α-quartz SiO₂ (P3₂21, no. 154), Cu_Si defect, charge -1, spin 1, about C2 symmetry, nucleus: O with 1 Si at 1.59 Å and 1 Cu at 1.82 Å, 1.82 Å from the atom with the most spin, mean of 2 alike by DD-PBE0 on HSE06 geometries → isotropic ¹⁷O hyperfine constant A_iso -37.5 MHz, ¹⁷O dipolar hyperfine coupling T (A∥ = a_iso + 2T) -16.2 MHz, ¹⁷O quadrupole coupling constant -5.85 MHz, site spin magnetisation (Voronoi-cell integration) 0.207 electrons
pair of neutral Na and Cs atoms in vacuum, b = 0 trajectory on the lowest electronic state found, as a function of relative translational energy by scalar-relativistic ωB97M-V (remark: not checked against measurements; the basis may hold a barely bound electron too tightly) → r_min at 3000 eV 0.351 angstrom
decomposition of adsorbed CCCCC to adsorbed CCCC and adsorbed atomic carbon on Co/Si-terminated CoSi(100) by RPBE//rev-vdW-DF2 (remark: not checked against measurements; the surface itself rearranges) → ΔE_rxn (species adsorbed separately) 0.80 eV
OH adsorbed on fluorinated anatase TiO₂(101), with 5.2 terminal F and 5.2 bridging F per nm², intact molecule, surface coverage 0.86 nm^-2 by RPBE-D3//r2SCAN+rVV10 (remark: not checked against measurements) → E_ad (negative values indicate attraction to the surface) -0.12 eV
the gas-phase ion-pair formation e⁻ + ZrCl3(NMe2) → ZrCl3⁻ + NMe2⁺ + e⁻ by B2GP-PLYP-D3(BJ)//ωB97X-D3(BJ) (remark: not checked against measurements; a ground state's spin is unsure; spin-contaminated; the ion is taken intact, though it has a lower isomer) → thermochemical threshold at 0 K 11.51 eV
bare C54-TiSi2(001), reaction Ru(acac)2(CO)2 → Ru(acac)(CO)2* + acac* (with further changes of bonds; Ru(acac)2(CO)2 = bis(acetylacetonato)dicarbonylruthenium), 1.57 nm² cell by RPBE//r2SCAN+rVV10 (remark: r2SCAN+rVV10 missed its lab check on barriers; a higher saddle may lie on the way; crowded by its periodic images; its electronic state is in doubt; other bonds change too; the slab has a lower form) → E_TS relative to the separated reactants -0.45 eV
gaseous InCl2(StBu), name: (tert-butanethiolato)dichloroindium by binary-encounter-Bethe (BEB) theory on Hartree-Fock orbitals with an ωB97M-V threshold (remark: not checked against measurements) → total electron ionization cross section at 10 eV 0.111 Å², total electron ionization cross section at 12 eV 0.600 Å², total electron ionization cross section at 15 eV 2.89 Å², total electron ionization cross section at 20 eV 8.18 Å², total electron ionization cross section at 30 eV 15.5 Å², total electron ionization cross section at 50 eV 21.7 Å²
non-crystalline In-Zn oxide of metal composition In:Zn = 1:5, O atom (bonded to 4 Zn; 2.97 Å from the defect) at an O vacancy holding one H (charge -1; as H on metal; the missing O was bonded to 4 Zn; nearest metals Zn at 1.8 Å, Zn at 1.9 Å, Zn at 2.4 Å, Zn at 2.6 Å and Zn at 3.2 Å) by r²SCAN (remark: not checked against measurements; a learned potential made the glass; it may ionize in a larger cell; metals trap two of the electrons, and in HSE06 such forms are almost never as stable as charge +1; without the cell's charged background, about 0.2 eV higher per unit of positive charge; with the core hole its sign may differ) → O 1s binding energy shift in the initial-state approximation, relative to the O mean in the pristine film 0.03 eV, initial-state oxygen 1s core-electron binding energy minus that of the same atom without the defect 0.02 eV